Simulation summary

Lu2ZnSb (Amm2); r2SCAN-L; DOS near EF (about ±0.2 eV) 0.583 states/eV per atom; average vF 4.073 10⁵ m/s
Fe5CoAl3Si3 (Imm2); PBEsol; polycrystalline longitudinal sound velocity 8.031 km s⁻¹; transverse acoustic velocity vT in polycrystalline form 4.640 km s⁻¹; Debye temperature derived from elastic moduli 696.9 K
Sr4SiGeO8 (F222, #22); PBEsol; isotropic shear modulus μ (Hill approximation) 30.66 GPa; polycrystalline Young's modulus (Hill) 82.37 GPa; frequency of the highest optical mode at Γ in the computed cell 862.4 cm-1; mixing enthalpy with respect to Fddd Sr2GeO4 and Fddd Sr2SiO4 3.386 meV/atom; Voigt-Reuss-Hill Poisson ratio ν_VRH 0.343; polycrystalline longitudinal sound velocity 5.364 km s⁻¹
RaCd2Bi2 (P-3m1, #164); AM05+SOC; DOS near EF (about ±0.2 eV) 0.090 states/eV per atom
NiTe2 (Pa-3); PBEsol; isotropic shear modulus μ (Hill approximation) 40.83 GPa; polycrystalline Young's modulus (Hill) 106.9 GPa; C11 155.0 GPa; C12 63.00 GPa; C44 37.71 GPa; Voigt-Reuss-Hill Poisson ratio ν_VRH 0.310
Fe7Co (R-3m, #166); SCAN+rVV10 (remark: doubtful: it includes the strain energy of another functional's geometry); formation energy -0.1 eV per atom
TaRhAu2 (P4/mmm, #123); PBEsol; cell volume per atom 16 Å3/atom
Mg2Pb2SnS5 (R3m, #160), at 3 GPa; PBEsol (remark: without LO-TO splitting); highest optical phonon frequency at Γ 328 cm-1
Pt4S2SeOTe4 (Cm, #8); PBEsol; DOS near EF (about ±0.4 eV) 0.288 states/eV per atom
Sn3Ge2Si3 (P3m1, #156); HSE06; DOS near EF (about ±0.2 eV) 0.110 states/eV per atom
Sr2AgMg (Amm2, #38); rVV10; DOS near EF (about ±0.2 eV) 0.724 states/eV per atom; average vF 4.293 10⁵ m/s
Al3B2P3As2 (R3m, #160); LDA; formation energy -0.2 eV per atom
LiRuGa2 (Fm-3m, #225); PBEsol+DMFT; maximum PM-phase persistent d-shell moment 0.079 μB; highest instantaneous on-site magnetic moment of the d electrons 1.422 μB; quasiparticle mass renormalisation 1.108
Sc2Zr2BiSb (I4mm); PET-OMat-S (machine-learned potential); K0 79 GPa
HgZn7S4Se4 (P3m1); PET-OMat-S (machine-learned potential); C44 24.73 GPa; Voigt-Reuss-Hill Poisson ratio ν_VRH 0.296; polycrystalline longitudinal sound velocity 4.359 km s⁻¹; transverse acoustic velocity vT in polycrystalline form 2.348 km s⁻¹; Debye temperature derived from elastic moduli 275.7 K
Be2Zn3Se4Te (R3m, #160); PET-MAD-S 1.6 (machine-learned potential); formation energy -0.8 eV per atom
Sr2SnGaSi (Pm, #6); PBEsol; formation energy -0.5 eV per atom
CsI2 (C2/m, #12); PET-OMat-S (machine-learned potential); cell volume per atom 59 Å3/atom
MgCd3STe3 (Amm2, #38); PBEsol; K0 43 GPa
Pb4Se3S (Cm, #8); PBEsol (remark: doubtful); direction-averaged hole mass mh (harmonic mean) 0.781 m₀
ZnAl2Te4 (Fd-3m, #227); HSE06 (remark: doubtful: it includes the strain energy of another functional's geometry); formation energy -0.5 eV per atom
In2PBi (I-42d, #122); HSE06 (remark: doubtful: it includes the strain energy of another functional's geometry); formation energy -0.2 eV per atom
FeIn (Pm-3m, #221); PBEsol+SOC; net magnetization 1.1 μ_B/atom
K3TaSeTe3 (R3m, #160), +1.6% uniaxial strain along [1-100]; HSE06; average lateral strain -0.845 %